Compound & Space group & Case & Functional & Result \\
\hline
Pt5Cu7 & C2/m & - & DFT-PBEsol & θ_D^el 293.9 K \\
CsRbMg2Bi2 & No. 99 & lithium dopant on a magnesium site, 1 out of 8 & DFT (r2SCAN) & computed largest gap near E_F 0.846 eV; computed gap between the highest occupied and lowest unoccupied levels 0.000 eV \\
HfTi4Al2C3 & No. 160 & zirconium dopant on a hafnium site, 1 out of 4 & DFT-PBEsol & density of electronic states g(E) within roughly 0.4 eV on either side of the Fermi level 0.359 states/eV per atom \\
IrCo5 & P-62m & Zn substituting for Co (next to 9 Co and 3 Ir), 1 in 30 & DFT (r2SCAN) & density of electronic states g(E) within roughly 0.4 eV on either side of the Fermi level 0.807 states/eV per atom; spin polarization near E_F -62.18 %; maximum spin magnetic moment on a single atom 1.930 μ_B \\
BaCaCdSb2 & No. 36 & silver dopant on a cadmium site, 1 out of 6 & PET-MAD-S 1.6+D3(BJ) (machine-learned potential) & ΔE_sub 0.54 eV \\
MgVO3(010) slab & No. 63 & slab thickness = 5.1 Å & DFT-PBEsol & ionization potential (IP) 4.29 eV \\
Rb2KOCl & Cmcm & (110) surface, 11.8 Å film & HSE12s & ionization potential (IP) 2.75 eV \\
LaY3Po4 & No. 221 & - & DFT (r2SCAN) & calculated density 7.776 g/cc; mean nearest-neighbour distance 3.212 Å; lattice parameter along the a axis 6.424 Å; mean interatomic distance between lanthanum and its 6 nearest neighbouring atoms 3.212 Å; mean interatomic distance between yttrium and its 6 nearest neighbouring atoms 3.212 Å \\
CaPd2Zn2(100) slab & No. 139 & slab thickness = 4.1 Å & DFT-PBEsol & density of electronic states g(E) within roughly 0.2 eV on either side of the Fermi level 0.392 states/eV per atom \\
PtV2S6 & - & tin dopant on a vanadium site in a sheet, 1 out of 6 & DFT (r2SCAN) & density of electronic states g(E) within roughly 0.4 eV on either side of the Fermi level 0.263 states/eV per atom \\
α-arsenic telluride & - & sulfur dopant on an arsenic site (3-fold site), 1 out of 12 & OFR2 & computed gap between the highest occupied and lowest unoccupied levels 0.000 eV \\
Zr5NbC6 & No. 12 & neutral boron interstitial, 36-atom simulation cell & r2SCAN+rVV10 & density of electronic states g(E) within roughly 0.4 eV on either side of the Fermi level 0.209 states/eV per atom \\